Calculated properties

Lu15Cu16WO48 (space group #8) by r²SCAN+U => enthalpy of formation -2.22 eV atom⁻¹
MgMnSi2O6 (space group #15) by r²SCAN+U => enthalpy of formation -2.91 eV atom⁻¹
Ba15CaTi24O64 (space group Cm) by r2SCAN => enthalpy of formation -3.34 eV atom⁻¹
Heusler Ni2TaAl by r2SCAN => enthalpy of formation -0.47 eV atom⁻¹
Sc2Se3 (space group Fddd) by HSE06 => enthalpy of formation -1.94 eV atom⁻¹
LiMgPdGa (space group #216) by r2SCAN => enthalpy of formation -0.56 eV atom⁻¹
Ti2B (space group #166) by r2SCAN => enthalpy of formation -0.31 eV atom⁻¹
Ta4W2Mo3 (space group #139) by r2SCAN => enthalpy of formation -0.17 eV atom⁻¹
La2Mo3O12 (space group #15) by r²SCAN+U => enthalpy of formation -2.64 eV atom⁻¹ [observed: formation enthalpy -4324 kJ/mol (monoclinic)]
Ta5Te2 (space group #139) by rev-vdW-DF2 => enthalpy of formation -0.17 eV atom⁻¹
Cd3BeTe4 (space group #121) by HSE06+D3 => enthalpy of formation -0.45 eV atom⁻¹
Pd8Au2Te (space group #12) by r2SCAN => enthalpy of formation -0.15 eV atom⁻¹
PbZn7In16O32 (space group #215) by r²SCANh => enthalpy of formation -1.74 eV atom⁻¹
Ti15TaO32 (space group #115) by r²SCANh => enthalpy of formation -3.35 eV atom⁻¹
CePa2O7 (space group #166) by HSE06 => enthalpy of formation -3.67 eV atom⁻¹
stannite CuZn2InS4 (space group I-42m) by HSE06 => enthalpy of formation -0.80 eV atom⁻¹
AgCuZrTe3 (space group #12) by r²SCAN+rVV10 => enthalpy of formation -0.59 eV atom⁻¹
NaTlBaO3 (space group #15) by r2SCAN => enthalpy of formation -1.73 eV atom⁻¹
Sr3PbO4 (space group Pm-3m) by r2SCAN => enthalpy of formation -2.52 eV atom⁻¹
Sc16AgAl47 (space group #139) by r2SCAN => enthalpy of formation -0.48 eV atom⁻¹
NaSnP (space group P63mc) by r²SCAN+rVV10 => enthalpy of formation -0.39 eV atom⁻¹
NaTaWO6 (space group Imma) by r2SCAN => enthalpy of formation -2.60 eV atom⁻¹
Na2AlRhO4 (space group #12) by r2SCAN => enthalpy of formation -2.09 eV atom⁻¹
Pd5Au5In2 (space group #12) by r2SCAN => enthalpy of formation -0.32 eV atom⁻¹